Relaxed structures from a DFT study of Al on C's site next to Ge on C's site in C (Fd-3m)

They can include metastable forms and reference structures, such as a clean host or a free molecule. Learned potentials proposed many of the starting structures, and made any amorphous part.

A periodic cell (AlC254Ge, net moment 1 μB), relaxed in r2SCAN:
256
Lattice="-7.1201 7.1201 7.1201 7.1201 -7.1201 7.1201 7.1201 7.1201 -7.1201" pbc="T T T"
C 7.117 7.077 -7.078
C 6.23 6.205 -6.205
C 7.114 5.33 -5.327
C 5.339 7.115 -5.331
C 9.752 4.482 -4.451
C 6.228 4.443 -4.443
C 4.452 6.231 -4.447
C 7.998 6.235 -4.444
C 6.226 8.01 -4.444
C 4.449 9.787 -4.444
C 7.115 3.558 -3.557
C 10.625 3.612 -3.576
C 5.34 5.339 -3.557
C 8.876 5.359 -3.56
C 3.569 7.13 -3.558
C 7.113 7.124 -3.558
C 3.563 10.674 -3.558
C 6.228 2.67 -2.67
C 9.772 2.672 -2.667
C 4.452 4.45 -2.67
C 8 4.453 -2.669
C 2.688 6.249 -2.673
C 6.227 6.231 -2.669
C 4.453 8.014 -2.669
C 2.67 9.788 -2.669
C 7.115 1.783 -1.781
C 1.806 3.552 -1.788
C 5.34 3.558 -1.782
C 8.887 3.564 -1.776
C 3.564 5.344 -1.782
C 7.115 5.339 -1.781
C 1.782 7.125 -1.782
C 5.339 7.121 -1.781
C 3.56 8.9 -1.781
C 10.625 1.763 -1.728
C 6.228 0.897 -0.896
C 9.752 0.888 -0.857
C 4.452 2.67 -0.89
C 8 2.67 -0.886
C 6.227 4.445 -0.895
C 2.673 4.451 -0.889
C 9.77 4.457 -0.882
C 0.89 6.234 -0.889
C 4.451 6.23 -0.89
C 8.005 6.231 -0.895
C 2.669 8.012 -0.89
C 2.67 11.566 -0.895
C 0.896 13.331 -0.882
C 0.943 2.612 -0.835
C 11.504 2.681 -0.837
C 3.568 -0.001 0
C 7.114 0.013 -0.01
C 10.672 -0.007 0.014
C 1.818 1.765 0.04
C 5.34 1.782 0
C 8.876 1.78 0.02
C 12.453 1.774 0.013
C -0.01 3.552 0.027
C 3.564 3.558 0.004
C 7.115 3.558 0
C 10.636 3.558 0.042
C 1.778 5.339 -0.001
C 5.342 5.33 -0.01
C 8.891 5.342 0.002
C -0.003 7.125 0.004
C 3.561 7.122 0.002
C 1.768 8.903 -0.01
C 1.781 12.452 0.002
C 2.668 -0.886 0.889
C 6.23 -0.865 0.865
C 9.788 -0.891 0.894
C 0.893 0.877 0.91
C 4.452 0.893 0.891
C 7.998 0.896 0.895
C 11.564 0.885 0.9
C -0.899 2.662 0.903
C 2.688 2.666 0.909
C 6.227 2.671 0.891
C 9.764 2.671 0.916
C 4.451 4.45 0.89
C 8.005 4.444 0.892
C 0.89 4.451 0.894
C -0.895 6.249 0.909
C 2.671 6.232 0.893
C 6.231 6.208 0.868
C 0.889 8.012 0.89
C 4.455 8.016 0.889
C -0.89 9.788 0.891
C 2.647 9.792 0.868
C 0.883 11.566 0.892
C 7.116 -1.739 1.738
C 3.552 -1.766 1.773
C 10.688 -1.78 1.779
C 1.779 -0.001 1.789
C 5.339 0.008 1.776
C 8.899 0.009 1.779
C -0.001 1.776 1.789
C 3.569 1.782 1.79
C 7.113 1.782 1.785
C 10.674 1.78 1.789
C -1.785 3.561 1.789
C 1.782 3.558 1.785
C 5.339 3.559 1.781
C 8.889 3.555 1.793
C -0.003 5.344 1.785
C 3.561 5.341 1.783
C 7.124 5.326 1.776
C -1.78 7.13 1.79
C 1.78 7.122 1.783
C 5.363 7.094 1.754
C -0.002 8.9 1.781
C 3.533 8.924 1.754
C -1.779 10.674 1.785
C 1.765 10.685 1.776
C 4.444 -0.88 2.666
C 8.013 -0.871 2.658
C 2.67 0.893 2.674
C 6.226 0.895 2.67
C 9.79 0.893 2.674
C 0.889 2.67 2.673
C 4.453 2.67 2.675
C 8.002 2.669 2.677
C -0.891 4.45 2.673
C 2.669 4.45 2.673
C 6.23 4.445 2.67
C 9.794 4.439 2.676
C -2.668 6.231 2.674
C 0.889 6.23 2.673
C 4.455 6.228 2.677
C 8.041 6.193 2.669
C -0.891 8.014 2.675
C 2.667 8.016 2.677
C -2.666 9.787 2.67
C 0.884 9.791 2.67
C 8.938 -1.741 3.546
C 7.171 7.066 3.544
C 5.333 -1.767 3.554
C 3.554 0.008 3.561
C 7.119 0.008 3.556
C -1.78 1.781 3.563
C 1.778 1.782 3.561
C 5.34 1.782 3.562
C 8.898 1.781 3.563
C -0.003 3.558 3.561
C 3.56 3.559 3.561
C 7.117 3.556 3.563
C -1.779 5.339 3.561
C 1.768 5.33 3.563
C 5.341 5.333 3.562
C 8.918 5.317 3.56
C -3.553 7.115 3.561
C -0.002 7.121 3.561
C 3.533 7.094 3.585
C -1.779 8.901 3.562
C 1.772 8.902 3.562
C -3.553 10.681 3.556
C 8.063 -2.616 4.393
C 6.221 -0.877 4.443
C 0.882 0.897 4.45
C 4.449 0.895 4.448
C -0.891 2.67 4.449
C 2.67 2.671 4.448
C -2.664 4.443 4.45
C 0.884 4.445 4.448
C -0.89 6.231 4.448
C -2.666 8.01 4.448
C -4.438 9.783 4.443
C 4.384 -2.617 4.461
C 2.644 -0.865 4.451
C 8.009 0.893 4.45
C 6.229 2.669 4.45
C 4.449 4.445 4.451
C 8.012 4.441 4.451
C -4.426 6.205 4.451
C 2.647 6.208 4.453
C 6.231 6.213 4.453
C 0.884 8.01 4.451
C 4.337 7.898 4.594
Al 6.646 -4.033 4.868
C 7.111 -1.753 5.332
C 3.516 -1.739 5.338
C 1.769 0.013 5.336
C 5.335 0.008 5.341
C -0.003 1.783 5.337
C 3.563 1.782 5.334
C 7.117 1.781 5.339
C -1.778 3.558 5.337
C 1.778 3.558 5.336
C 5.342 3.556 5.339
C 8.898 3.556 5.339
C -3.548 5.33 5.336
C -0.003 5.339 5.336
C 3.555 5.326 5.346
C 7.123 5.328 5.344
C -5.3 7.077 5.338
C -1.779 7.124 5.334
C 1.765 7.116 5.346
C -3.553 8.896 5.341
C 5.322 7.066 5.393
C 5.12 -3.431 5.47
C 4.436 -0.871 6.234
C -0.89 0.89 6.226
C 2.674 0.896 6.219
C 6.229 0.893 6.23
C -2.671 2.671 6.226
C 0.892 2.67 6.222
C 4.456 2.669 6.224
C 8.004 2.668 6.225
C 2.67 4.444 6.227
C 6.229 4.441 6.234
C -0.891 4.453 6.222
C -2.665 6.235 6.219
C 0.883 6.231 6.227
C -4.432 7.997 6.234
C 6.171 -2.616 6.285
C 4.447 6.193 6.263
C 6.24 7.945 6.283
C 0.004 -0.004 7.107
C 3.558 0.009 7.12
C -1.779 1.782 7.113
C 1.798 1.78 7.098
C 5.341 1.781 7.12
C -3.565 3.565 7.107
C 0.002 3.564 7.109
C 3.572 3.555 7.11
C 7.117 3.556 7.12
C 1.781 5.342 7.112
C 5.339 5.317 7.14
C -1.781 5.359 7.098
C 5.324 -1.741 7.16
C 4.436 -2.666 8.03
C 2.673 -0.891 8.009
C 0.921 0.888 7.974
C 4.452 0.893 8.011
C -0.889 2.672 7.993
C 2.694 2.671 7.985
C 4.455 4.439 8.016
C -2.673 4.482 7.974
C 0.896 4.457 7.991
C 0.051 1.763 8.846
C -1.798 3.612 8.846
C 3.558 -1.78 8.909
C 1.792 -0.007 8.893
C 3.567 1.78 8.896
C 1.82 3.558 8.858
C -0.748 0.778 9.678
C 0.942 2.681 9.725
C -2.783 2.813 9.678
C -0.88 4.503 9.725
C 2.679 0.885 9.786
C 2.688 4.454 9.778
C 0.128 3.689 10.461
Ge -1.719 1.842 10.742
C 1.792 1.774 10.674
C 0.942 0.825 11.581
C 0.128 1.561 12.59
